Computed values

cubic AsNp4P3 [Im-3m, cubic] by AM05 (remark: doubtful: it includes the strain energy of another functional's geometry) => energy of mixing from NpAs and NpP in the Pm-3m structure 14.27 meV/atom
orthorhombic Mg2O3Zn [Ama2, orthorhombic] by r²SCAN => lattice constant a 5.587 Å, lattice constant b 7.895 Å, lattice constant c 7.855 Å
orthorhombic GaInSe2 [Pmn21, orthorhombic] by GGA-PBEsol => formation energy -0.5 eV/atom
CdAs2 [I4122], Ag substituting for As, 1 in 16 by r²SCAN+D3(BJ) => substitution energy 1.9 eV
tetragonal Ca2SrZn2 [I4/mmm, tetragonal] by r²SCAN => lattice constant a 4.970 Å, lattice constant c 12.82 Å, density 3.130 g/cm³, mean distance to the nearest neighbour 3.000 Å, shortest distance between two atoms 2.464 Å
rhombohedral AuMgY4Zn2 [R-3m, rhombohedral], neutral vacant Mg site, 32-atom cell by r²SCAN => mean outward shift of the defect site's first shell of neighbours -0.023 Å, largest shift of a host atom 0.126 Å
rhombohedral Au6BaGe (10-10) surface [R-3m, rhombohedral], 9.8 Å film by WC => density of states within about 0.2 eV of the Fermi level 0.274 states/eV per atom
monoclinic NbS8W3 [Pm, monoclinic], 2D form, 1 layer by r²SCAN+D3(BJ) => cleavage energy 0.5 J/m2